* TiSe2 [Fd-3m], element: Mg: r²SCAN+rVV10 mean binding energy of Mg in the voids 1.74 eV, mean voltage on filling with Mg 0.87 V, swelling on filling with Mg 5.7 %, Mg atoms taken up per formula unit 0.25, energy above rivals once filled with Mg 43 meV per atom
* CrTi3Se6S2 [C2/m], element: Mg: r²SCAN+rVV10 mean binding energy of Mg in the voids 2.75 eV, mean voltage on filling with Mg 1.38 V, swelling on filling with Mg 8.1 %, Mg atoms taken up per formula unit 1, energy above rivals once filled with Mg 25 meV per atom